Computed values

ωB97M-V//ωB97X-D3(BJ) run on gas-phase reaction HfCl4 + Si(OH)(OSiH3)3 → Hf(OSi(OSiH3)3)Cl3 + HCl, second reactant: a molecular model of a lone silanol; surface modeled: silica (remark: not checked against measurements; the saddle lies below the separated products; another of the model's groups binds in the highest saddle, which may lie too low) finished: activation enthalpy at 298 K (from separated reactants, singlet path) = -29.1 kJ/mol